Calculated properties

Within PySCF (PBE-D3), the (HF)(H2O)(C2H5OH) model is found to have a cluster binding energy per molecule of 31.2 kJ mol⁻¹, a relative non-additivity ΔE_nonadd/ΔE_int of 16.8 % and an energy required to remove the most loosely bound molecule of 52.8 kJ mol⁻¹.